Calculated properties

At the SCAN level, O2Zr(100) surface [P4_2/nmc, #137] (film thickness 10.7 Å) shows a calculated smallest direct gap of 3.943 eV. As measured, O2Zr (tetragonal, P42/nmc) has a smallest direct gap of 5.87 eV (film, nanostructure, 5 nm layers in Al2O3 nanolaminate, Al2O3 absorption subtracted, optical transmission and reflection). According to GGA-PBEsol, As2B3Sb [P3m1, #156] has a lattice constant a of 3.485 Å and a lattice constant c of 8.547 Å. According to GGA-PBE, Pd2Se3Te(100) surface [P2_1, #4] (film thickness 6.1 Å) has an electron affinity of 4.3 eV. According to GGA-PBEsol, a (110)-oriented film of AlCo (≈8 Å thick, Al → Pt substitution at the outermost Al sites) has a work function of 5.0 eV. According to HSE06@PBE, Ge2Si [C2/c, #15] has a calculated band gap of 1.0 eV. According to r²SCAN+D4, an ultrathin sheet of α-Bi2Se3 (3L) has an ionization energy of 5.7 eV. According to GGA-PBE, IrMn(110) surface [P4/mmm, #123] (film thickness 3.7 Å) (remark: doubtful) has a net moment of 1.6 μB/atom. At the LDA level, a (001)-oriented film of NiSi (≈8 Å thick, Si → Ge substitution at the outermost Si sites) shows a work function of 4.5 eV.